Computed values

Q: What does DFT-r2SCAN give for NiCuZn₂ (#123)?
A: The real dielectric function ε1(633 nm) is -11 and the imaginary part of the dielectric constant at a wavelength of 633 nm is 10.

Q: What does DFT-r2SCAN give for V2Rh9Pt (P4/mmm)?
A: The real dielectric function ε1(633 nm) is -27 and the imaginary part of the dielectric constant at a wavelength of 633 nm is 45.

Q: What does DFT-r2SCAN give for TiVW₆ (#123)?
A: The real dielectric function ε1(633 nm) is -1.8 and the imaginary part of the dielectric constant at a wavelength of 633 nm is 24.

Task: estimate the DFT-r2SCAN result for HfTa₅C₄ (#12).
Answer: real dielectric function ε1(633 nm) 4.3 and imaginary part of the dielectric constant at a wavelength of 633 nm 19

Q: What does DFT-r2SCAN give for ZrNiAl-type LaPtSn?
A: The real dielectric function ε1(633 nm) is -0.69 and the imaginary part of the dielectric constant at a wavelength of 633 nm is 26.

Q: What does DFT-r2SCAN give for Pt₇Cu₂ (#162)?
A: The real dielectric function ε1(633 nm) is -19 and the imaginary part of the dielectric constant at a wavelength of 633 nm is 20.

Q: What does DFT-r2SCAN give for Cu₅InSi (#123)?
A: The real dielectric function ε1(633 nm) is -9.7 and the imaginary part of the dielectric constant at a wavelength of 633 nm is 8.1.

Task: estimate the DFT-r2SCAN result for Ta₂CuP (#11).
Answer: real dielectric function ε1(633 nm) 4.6 and imaginary part of the dielectric constant at a wavelength of 633 nm 22